Calculated properties

NiIr3Si2 (P-4m2) by r2SCAN (remark: metallic, and in good metals electrons carry most of the heat) → Wiedemann–Franz estimate of the electron thermal conductivity in PBEsol at 300 K 88 W m-1 K-1, B/G ratio 3.11, speed of longitudinal sound waves 5.13 km/s, transverse speed of sound 2.43 km/s, mean sound velocity v_m 2.74 km/s, characteristic Debye temperature Θ 337 K, minimum lattice contribution to the thermal conductivity 0.95 W m-1 K-1
YZrFe4Si4 (P4/mmm) by r2SCAN → interband imaginary permittivity ε″ at 0.5 eV 58, interband imaginary permittivity ε″ at 0.75 eV 37, interband imaginary permittivity ε″ at 1 eV 30, interband imaginary permittivity ε″ at 1.25 eV 25, interband imaginary permittivity ε″ at 1.5 eV 21, interband imaginary permittivity ε″ at 2 eV 16